| Crystal | Space group | Case | Theory | Remark | Result |
|---|---|---|---|---|---|
| Y6UO12 | R-3 | S substituting for O (4-fold site), 1 in 24 | PBEsol+U | - | calculated max. energy gap near E_F 2.235 eV; calculated occupied-unoccupied gap 2.235 eV |
| ZnMn3F8 | C222 | neutral missing F atom (site 1 of 3), 36-atom cell | r2SCAN | not the ground state; doubtful | calculated max. energy gap near E_F 1.116 eV |